DFT results

monoclinic HfO2 in P21/c, point defect Mo(Hf), charge +2, atom: Hf with 7 O at 2.03 to 2.22 Å, 4.0 Å from the defect
functional: HSE06 ΔSCF on r²SCAN geometries
remark: such values missed their lab check, which had only other elements; the frozen core may make Hf's shifts 10 to 20% too large
Hf 4f core-level shift relative to the perfect crystal: 0.58 eV

amorphous HfO2 capped with amorphous La2O3, Hf atom (bonded to 6 O at 1.96 to 2.42 Å; 0.4 Å into the amorphous La2O3 from the interface) in a stack
functional: r²SCAN ΔSCF on HSE06 geometries
remark: atoms' shifts narrowly missed their lab check; one small model of the interface; the frozen core made Hf's shifts 21% too large in test molecules; includes this model's interface dipole
ΔBE(Hf 4f) vs. the amorphous HfO2 interior mean: -0.81 eV

ZrHfO4 in Pc, H(i)-Ga(Hf) associate, polar orthorhombic phase, Hf and Zr in alternate (001) planes, charge -2, atom: Hf with 1 H at 1.98 Å and 7 O at 2.06 to 2.47 Å, 2.0 Å from the defect
functional: HSE06 ΔSCF on r²SCAN geometries
remark: such values missed their lab check, which had only other elements; the frozen core may make Hf's shifts 10 to 20% too large
Hf 4f core-level shift relative to the perfect crystal: -0.46 eV

amorphous SiO2 capped with amorphous HfO2, Hf atom (bonded to 6 O at 1.95 to 2.59 Å; 4.6 Å from the defect's centre; 1.7 Å into the amorphous HfO2 from the interface) at interstitial H (charge +1; 1.7 Å into the amorphous SiO2 from the interface) in a stack
functional: PBEsol ΔSCF on HSE06 geometries
remark: atoms' shifts narrowly missed their lab check; one small model of the interface; the frozen core made Hf's shifts 21% too large in test molecules
Hf 4f binding energy shift relative to the average inside the defect-free amorphous HfO2: 0.46 eV
initial-state Hf 4f CLS vs. the mean line of the defect-free a-HfO2 interior: 0.34 eV
final-state term in ΔEB(Hf 4f), taking the interior mean of the defect-free amorphous HfO2 as zero: 0.12 eV

(100)-oriented orthorhombic Hf0.5Zr0.5O2 on amorphous SiO2, Hf atom (bonded to 7 O at 2.02 to 2.25 Å; 6.4 Å into the orthorhombic Hf0.5Zr0.5O2 from the interface) in a stack
functional: HSE06 ΔSCF
remark: atoms' shifts narrowly missed their lab check; one small model of the interface; the alloy is an ordered stand-in; the frozen core made Hf's shifts 21% too large in test molecules
Hf 4f binding energy minus its mean value inside the orthorhombic Hf0.5Zr0.5O2: -0.01 eV

m-HfO2(010) with TiN(001) top and bottom electrodes and 3.7 additional O atoms per nm², Hf atom (bonded to 5 O at 1.90 to 2.31 Å; 2.3 Å from the defect's centre; 3.0 Å into the monoclinic HfO2(010) from the electrode's outer plane) at an O vacancy (2.0 Å into the monoclinic HfO2(010) from the electrode's outer plane) in a stack
functional: r²SCAN ΔSCF
remark: atoms' shifts narrowly missed their lab check; one small model of the interface; a lower structure may be missing; a final state screened by an electron from the metal, up to 1 eV under the poorly screened one; the frozen core made Hf's shifts 21% too large in test molecules
Hf 4f CLS vs. the same atom with the defect absent: -0.05 eV

HfO2/SiO2 on Si(110), Hf atom (bonded to 6 O at 1.96 to 2.17 Å; 1.4 Å into the amorphous HfO2 from the SiO2/HfO2 interface nearest the channel's lower face) in a stack
functional: HSE06 ΔSCF
remark: atoms' shifts narrowly missed their lab check; one small model of the interface; a final state kept from drawing electrons into an empty level; the frozen core made Hf's shifts 21% too large in test molecules
ΔBE(Hf 4f) vs. the amorphous HfO2 interior mean: 0.03 eV

amorphous Al2O3 capped with amorphous HfO2, Hf atom (bonded to 7 O at 2.04 to 2.38 Å; 2.9 Å from the defect's centre; 3.2 Å into the amorphous HfO2 from the interface) at an O vacancy (charge +2; 1.7 Å into the amorphous HfO2 from the interface) in a stack
functional: HSE06 ΔSCF
remark: atoms' shifts narrowly missed their lab check; one small model of the interface; includes a wider rearrangement of the stack; the frozen core made Hf's shifts 21% too large in test molecules
Hf 4f CLS vs. the same atom with the defect absent: 0.28 eV

bixbyite In2O3 in Ia-3, Hf on In's site next to a vacancy of In, charge -2, on the In site with 6 O at 2.18 Å and the In site with 6 O at 2.13 to 2.23 Å, atom: Hf with 6 O at 1.97 to 2.24 Å, part of the defect
functional: HSE06 ΔSCF on r²SCAN geometries
remark: such values missed their lab check, which had only other elements; the frozen core may make Hf's shifts 10 to 20% too large
Hf 4f core-level shift with respect to Hf_In in the +1 charge state: -1.37 eV

amorphous In3GaZn2O8 capped with amorphous HfO2, Hf atom (bonded to 5 O at 1.92 to 2.14 Å; 4.0 Å into the amorphous HfO2 from the interface) in a stack
functional: r²SCAN ΔSCF on HSE06 geometries
remark: atoms' shifts narrowly missed their lab check; one small model of the interface; the frozen core made Hf's shifts 21% too large in test molecules
ΔBE(Hf 4f) vs. the amorphous HfO2 interior mean: -0.22 eV